Computed values

1. GeScSbSe in P3m1, No. 156: r²SCAN+D3(BJ) (remark: without LO-TO splitting) highest optical phonon frequency at Γ 297 cm⁻¹
2. TiNi₄Pt in F4̄3m, No. 216: r2SCAN atomic volume 11.9 A^3/atom
3. BaAg₂SiSe₂S₂ in Fmm2, No. 42: r2SCAN atomic volume 24.7 A^3/atom
4. Y₂CuNi in P4/mmm, No. 123: r2SCAN DOS within ~0.2 eV of EF 0.686 states/eV per atom, direction-averaged Drude plasma frequency 5.647 eV, unscreened plasma energy in the basal plane 5.705 eV, c-axis unscreened plasma energy 5.528 eV, ⟨ρλ⟩ (orientational average) 8.895 10⁻¹⁶ Ω m², (ρλ)_ab 8.615 10⁻¹⁶ Ω m²